First-principles data

Crystal & System & Theory & Remark & Result \\
\hline
isolated Rb⁰–Sb⁰ atom pair & lowest state found, E_int/V_nn, with V_nn the nuclear repulsion energy & scalar-relativistic r2SCAN & not checked against measurements & screening function Φ(R = 0.3 Å) 0.122; screening function Φ(R = 0.35 Å) 0.0977; screening function Φ(R = 0.4 Å) 0.0777; screening function Φ(R = 0.45 Å) 0.0619; screening function Φ(R = 0.5 Å) 0.0504; screening function Φ(R = 0.6 Å) 0.0350 \\
isolated Rh⁰–La⁰ atom pair & lowest state found, E_int/V_nn, with V_nn the nuclear repulsion energy & scalar-relativistic r2SCAN & not checked against measurements & screening function Φ(R = 0.8 Å) 0.0145; screening function Φ(R = 0.9 Å) 0.0101; screening function Φ(R = 1 Å) 0.00686 \\
isolated In⁰–Sn⁰ atom pair & lowest state found, E_int/V_nn, with V_nn the nuclear repulsion energy & scalar-relativistic r2SCAN & not checked against measurements & screening function Φ(R = 0.8 Å) 0.0156; screening function Φ(R = 0.9 Å) 0.0112; screening function Φ(R = 1 Å) 0.00802; screening function Φ(R = 1.1 Å) 0.00567; screening function Φ(R = 1.2 Å) 0.00397; screening function Φ(R = 1.3 Å) 0.00276 \\
isolated Si⁰–Ta⁰ atom pair & lowest state found, E_int/V_nn, with V_nn the nuclear repulsion energy & scalar-relativistic r2SCAN & not checked against measurements & screening function Φ(R = 0.25 Å) 0.163; screening function Φ(R = 0.3 Å) 0.124; screening function Φ(R = 0.35 Å) 0.0966; screening function Φ(R = 0.4 Å) 0.0767; screening function Φ(R = 0.45 Å) 0.0615; screening function Φ(R = 0.5 Å) 0.0494 \\
isolated Al⁰–Zn⁰ atom pair & lowest state found, E_int/V_nn, with V_nn the nuclear repulsion energy & scalar-relativistic r2SCAN & not checked against measurements & screening function Φ(R = 0.2 Å) 0.265; screening function Φ(R = 0.25 Å) 0.210; screening function Φ(R = 0.3 Å) 0.165; screening function Φ(R = 0.35 Å) 0.130; screening function Φ(R = 0.4 Å) 0.104; screening function Φ(R = 0.45 Å) 0.0836 \\
isolated Si⁰–Y⁰ atom pair & lowest state found, E_int/V_nn, with V_nn the nuclear repulsion energy & scalar-relativistic r2SCAN & not checked against measurements & screening function Φ(R = 0.5 Å) 0.0701; screening function Φ(R = 0.6 Å) 0.0472; screening function Φ(R = 0.7 Å) 0.0336; screening function Φ(R = 0.8 Å) 0.0251; screening function Φ(R = 0.9 Å) 0.0191; screening function Φ(R = 1 Å) 0.0143 \\
isolated Y⁰–Zr⁰ atom pair & lowest state found, E_int/V_nn, with V_nn the nuclear repulsion energy & scalar-relativistic r2SCAN & not checked against measurements & screening function Φ(R = 0.3 Å) 0.129; screening function Φ(R = 0.35 Å) 0.101; screening function Φ(R = 0.4 Å) 0.0811; screening function Φ(R = 0.45 Å) 0.0661; screening function Φ(R = 0.5 Å) 0.0524; screening function Φ(R = 0.6 Å) 0.0344 \\
isolated Mn⁰–Lu⁰ atom pair & lowest state found, E_int/V_nn, with V_nn the nuclear repulsion energy & scalar-relativistic r2SCAN & not checked against measurements & screening function Φ(R = 1.3 Å) 0.00125; screening function Φ(R = 1.4 Å) 0.000798; screening function Φ(R = 1.5 Å) 0.000489; screening function Φ(R = 1.6 Å) 0.000293; screening function Φ(R = 1.8 Å) 9.53e-05; screening function Φ(R = 2 Å) -6.5e-06 \\